Calculated properties

| Formula | Symmetry | Functional | Result |
|---|---|---|---|
| SrCa$_{2}$Zn$_{2}$In$_{2}$ | R$\bar{3}$m | r²SCAN | C11 84.7 GPa; C12 18.5 GPa; C13 18.6 GPa; C33 43.1 GPa; C44 24.3 GPa; C14 1.8 GPa |
| W3O7F | Cmmm | r2SCAN+U | C11 474 GPa; C12 207 GPa; C13 49.4 GPa; C22 469 GPa; C23 43.2 GPa; C33 868 GPa |
| NbBrCl3 | C2/m | r2SCAN+rVV10 | C11 29.4 GPa; C12 8.1 GPa; C13 4.2 GPa; C22 88.7 GPa; C23 8.7 GPa; C33 29.8 GPa |
| InGeS3 | P-31m | r2SCAN+rVV10 | C11 123 GPa; C12 38.4 GPa; C13 9.3 GPa; C33 32.4 GPa; C44 6.7 GPa; C15 2.4 GPa |